PBEsol gives the (010) surface of CsVSSe2 (P-1) (6.6 Å film) a net spin moment of 0.00 μ_B/atom.
HISS gives the (010) surface of VPd5 (Cmmm) (5.7 Å film) a net spin moment of 0.29 μ_B/atom.
TASK gives monoclinic Rb4RhO4 (C2/m) a net spin moment of 0.33 μ_B/atom.
r2SCAN predicts that the (100) surface of EuRhSi3 (I4mm) (4.2 Å film) has a net spin moment of 1.37 μ_B/atom.